Computed values

When neutral V_Ti in TiHfGe [P31m] (27-atom simulation cell, with respect to the elemental phases) is calculated with DFT-HSE06 (remark: doubtful: it includes the strain energy of another functional's geometry), the defect formation energy is 2.99 eV.
We ran DFT-PBEsol on neutral Ga_Mg in GaPt9Mg2 [P4/mmm] (24-atom simulation cell, with respect to the elemental phases) and found that its defect formation energy is 0.46 eV.
When neutral V_Se (next to 1 Pt and 2 Te) in a sheet of PtTeSe4 (36-atom simulation cell, with respect to the elemental phases) is calculated with r2SCAN+rVV10 (remark: doubtful: it includes the strain energy of another functional's geometry), the defect formation energy is 0.47 eV.
When neutral Ti_Pd in AlPdTi [P6_3/mmc] (36-atom simulation cell, with respect to the elemental phases) is calculated with DFT-r2SCAN, the defect formation energy is 1.20 eV.
We ran DFT-r2SCAN on a neutral Al vacancy in HfTi4Al2C3 [R-3m] (40-atom cell, from the pure elements) and found that its defect formation energy is 2.88 eV.
We ran rVV10 on a neutral B vacancy (site 1 of 3) in Al2B5N7 [Cm] (42-atom cell, from the pure elements) and found that its defect formation energy is 7.08 eV.
When a neutral Ag-on-In antisite in Y3IrPtAgIn3 [P3] (27-atom cell, from the pure elements) is calculated with r2SCAN+SOC (remark: doubtful: it includes the strain energy of another functional's geometry), the defect formation energy is 0.81 eV.
When neutral Ga_Al (site 1 of 4) in Al4Ga3As6Sb [Imm2] (28-atom simulation cell, with respect to the elemental phases) is calculated with SevenNet-0 (machine-learned potential), the defect formation energy is 0.28 eV.
We ran DFT (LDA) on neutral Cd_Zn (site 3 of 5) in Zn5CdMgO7 [R3m] (42-atom simulation cell, with respect to the elemental phases) (remark: doubtful: it includes the strain energy of another functional's geometry) and found that its defect formation energy is 0.92 eV.
We ran DFT-PBEsol on a neutral Sb vacancy (site 2 of 6) in In5AlSb6 [P3m1] (36-atom cell, from the pure elements) (remark: doubtful) and found that its defect formation energy is 2.06 eV.
When neutral H_i in Sn2TiWS8 [C2/m] (24-atom simulation cell, with respect to the elemental phases) is calculated with PET-OMAD-S (machine-learned potential), the defect formation energy is 2.29 eV.
We ran DFT-HSE06 on neutral Zn_Mg (site 2 of 2) in ordered Mg0.75Zn0.25O [C2/c] (32-atom simulation cell, with respect to the elemental phases) (remark: doubtful: it includes the strain energy of another functional's geometry) and found that its defect formation energy is 2.77 eV.